First-principles data

Crystal, System, Method, Result
second intermediate in the cleavage of the Ge–Si bond of the SiGe cluster model Ge(SiH3)(OH)2-SiH3 by HF2⁻ in aqueous solution, "6 further explicit waters, etchant at 1 mol/L, associative path; at this point: with the bond broken and a new group on the center", ωB97M-V/SMD//B3LYP-D4, IAO net charge q(Ge) of the central atom 1.37 e; intrinsic atomic orbital (IAO) charge of the departing silicon -0.27 e; Wiberg bond order of the new Ge–F bond 0.59
intermediate in the aqueous oxidation of the Ge-Ge bond of Ge(OH)3-GeH3 (a cluster model of germanium) by H2O2 with HCl, "3 further explicit waters, etchant at 1 mol/L, its parts already together, multistep oxidation; at this point: with the bond broken and nothing in its place", ωB97M-V/SMD//B3LYP-D4, IAO net charge q(Ge) of the central atom 0.85 e; intrinsic atomic orbital (IAO) charge of the departing germanium 0.65 e